Within r2SCAN+rVV10, the (010) face of orthorhombic CsNdCdTe3 (cesium neodymium cadmium telluride) (Cmcm) (remark: 4f levels left out) is found to have an ionization potential of 3.09 eV.
The (001) face of tetragonal RbPrTe4 (rubidium praseodymium telluride) (P4/nbm) was studied in r2SCAN+rVV10 (remark: 4f levels left out), where its ionization potential equals 1.57 eV.
Within r2SCAN+rVV10, the (010) face of orthorhombic ordered Mg0.5Cd0.5Se (Pmn21) is found to have an ionization potential of 6.34 eV.
The (100) face of cubic Mo4GaTe4Se4 (F-43m) was studied in DFT-r2SCAN, where its ionization potential equals 5.07 eV.